First-principles data

compound & symmetry & case & functional & remark & energy per atom referenced to the P-3m1 structure [meV atom⁻¹] \\
\hline
La2O3 & P6/mmm & started as P321 & DFT-PBE & doubtful: it includes the strain energy of another functional's geometry & 207.7 \\
yttrium(III) oxide & P6/mmm, hexagonal & initially P-62m & DFT-PBE & doubtful: it includes the strain energy of another functional's geometry & 142.1 \\
cuprous iodide & Fm-3m, cubic & - & rSCAN & doubtful: it includes the strain energy of another functional's geometry & 202.1 \\